First-principles data

optB88-vdW//r²SCAN+rVV10 run on amorphous Al2O3 with 7.2 OH per nm², reaction Mo(MeCp)(CO)2(NO) → Mo(MeCp)(CO)(NO)* + CO (Mo(MeCp)(CO)2(NO) = dicarbonyl(methylcyclopentadienyl)(nitrosyl)molybdenum) at a full inhibitor layer of bis(dimethylamino)dimethylsilane (bound by SiMe2(NMe2)2 + H* → SiC4H12N* + C2H7N; 1.8 per nm²), less one molecule per cell,, 1.11 nm² cell (remark: not checked against measurements; an unconfirmed saddle; one patch of a glass that a learned potential made; the slab has a lower form) finished: TS energy relative to separated reactants = 0.10 eV, energy barrier with respect to the adsorbed state = 1.31 eV, transition-state energy difference between the inhibited and uninhibited surfaces (inhibited − uninhibited, each at its best site) = 0.06 eV
optB88-vdW//r²SCAN+rVV10 run on amorphous Si3N4 film surface with NH2 and NH site densities of 4.3 and 4.3 nm⁻², respectively, reaction N-H* + MoO2Cl2 → N-MoO2Cl* + HCl at a full inhibitor layer of acetylacetone (enol) (bound by Hacac + NH2* → C5H7O2* + NH3; 3.4 per nm²), 1.16 nm² surface unit cell (remark: not checked against measurements; from a constrained structure, not a true saddle; its edge-sharing tetrahedra may be unusually reactive; one patch of a glass that a learned potential made; the slab has a lower form) finished: TS energy relative to separated reactants = 2.87 eV, energy barrier with respect to the adsorbed state = 3.87 eV
optB88-vdW//r²SCAN+rVV10 run on Ru(0001) (clean surface), reaction [C6H17N2Si]* + Ti(NMe2)4 → NMe2* + [C6H17N2Si]Ti(NMe2)3* (Ti(NMe2)4 = tetrakis(dimethylamido)titanium) at a full inhibitor layer of bis(dimethylamino)dimethylsilane (bound by SiMe2(NMe2)2 → SiC6H17N2* + ½ H2; 1.9 per nm²), less one molecule per cell,, 1.57 nm² surface unit cell (remark: not checked against measurements; from a constrained structure, not a true saddle) finished: TS energy relative to separated reactants = 1.38 eV, energy barrier with respect to the adsorbed state = 2.71 eV
ωB97M-V//r²SCAN+rVV10 run on a-SiO2 with an OH site density of 4.1 sites/nm², reaction [C2H2N3]* + MoO2Cl2 → Cl* + [C2H2N3]MoO2Cl at a full inhibitor layer of 1,2,4-triazole (bound by triazole + OH* → C2H2N3* + H2O; 3.4 per nm²), 1.45 nm² surface unit cell (remark: not checked against measurements; from a constrained structure, not a true saddle; one patch of a glass that a learned potential made; the slab has a lower form) finished: TS energy relative to separated reactants = 0.68 eV, energy barrier with respect to the adsorbed state = 1.74 eV
rev-vdW-DF2//r²SCAN+rVV10 run on bare W(110), reaction HfCp(NMe2)3 → C11H22HfN3* + H* (by C-H scission; HfCp(NMe2)3 = (cyclopentadienyl)tris(dimethylamido)hafnium) at a full inhibitor layer of trimethylamine (bound by NMe3 → C3H8N* + ½ H2; 3.4 per nm²), less one molecule per cell,, 1.48 nm² cell (remark: not checked against measurements) finished: TS energy relative to separated reactants = 0.06 eV, energy barrier with respect to the adsorbed state = 0.98 eV, transition-state energy difference between the inhibited and uninhibited surfaces (inhibited − uninhibited, each at its best site) = 2.73 eV, reaction energy to the adsorbed products, relative to the separated reactants = -0.56 eV
r²SCAN+rVV10 run on bare Cu(100), reaction HfCl4 → HfCl3* + Cl* at a full inhibitor layer of (dimethylamino)trimethylsilane (bound by SiMe3(NMe2) → SiC5H14N* + ½ H2; 2.0 per nm²), 1.01 nm² cell (remark: not checked against measurements; the inhibitors move aside, over an unknown barrier; the top may be a constrained point on the way into the layer) finished: TS energy relative to separated reactants = -0.10 eV, transition-state energy difference between the inhibited and uninhibited surfaces (inhibited − uninhibited, each at its best site) = 1.26 eV
r²SCAN+rVV10 run on a-HfO2 with an OH site density of 6.7 sites/nm², reaction O-H* + Hf(NMe2)4 → O-Hf(NMe2)3* + HNMe2 (Hf(NMe2)4 = tetrakis(dimethylamido)hafnium) at a full inhibitor layer of benzenethiol (bound by PhSH + OH* → C6H5S* + H2O; 4.2 per nm²), less one molecule per cell,, 1.19 nm² surface unit cell (remark: not checked against measurements; a surface atom is drawn up, over an unknown barrier; from a constrained structure, not a true saddle; one patch of a glass that a learned potential made) finished: TS energy relative to separated reactants = 0.63 eV, energy barrier with respect to the adsorbed state = 1.52 eV, transition-state energy difference between the inhibited and uninhibited surfaces (inhibited − uninhibited, each at its best site) = 2.69 eV